Computed values

With PET-MAD, we obtain for ZrTa3N2 [P31m] (temperature: 2400) an average coefficient of linear thermal expansion between 300 K and 2400 K from MD simulations using a universal machine-learning potential of 7.5 ×10⁻⁶ K⁻¹ and a difference between the highest and lowest axial thermal expansion coefficients over 300–2400 K from molecular dynamics with a universal machine-learning potential of 2.6 ×10⁻⁶ K⁻¹.
With PET-OMat, we obtain for Th2PaO6 [P-3m1] (temperature: 2400) an average coefficient of linear thermal expansion between 300 K and 2400 K from MD simulations using a universal machine-learning potential of 16.9 ×10⁻⁶ K⁻¹ and a difference between the highest and lowest axial thermal expansion coefficients over 300–2400 K from molecular dynamics with a universal machine-learning potential of 1.0 ×10⁻⁶ K⁻¹.